With DD-PBE0, we obtain for molecular O2 at an interstitial site in a-In-Zn-O (In:Zn atomic ratio 1:2) (at a site beside a void where it rests at charge 0 as a triplet O2 molecule, with O bonded to Zn at 2.25 Å, Zn at 2.41 Å, and O bonded to no metal) (remark: a learned potential made the glass; not checked against measurements, and a related check on crystals missed; one site in one model; includes a lasting rearrangement of the glass) a transition level below conduction band (-1/-2) of 0.79 eV.